* IrSbS (space group Pca21), (100) surface, 6.0 Å film: PET-OMAD-S (machine-learned potential) surface energy per unit area 1.2 J m-2
* Y3Sc7 (space group C2/m): HSE N(E) within ~0.2 eV of E_F 1.479 states/eV per atom